{"formula": "Lu₂S₂BrI", "sg": "#25", "xc": "rVV10", "calculated smallest direct gap [eV]": 2.399}
{"formula": "S", "sg": "P3221", "case": "+1.5% uniaxial strain along [0001]", "xc": "DSH", "calculated smallest direct gap [eV]": 4.163}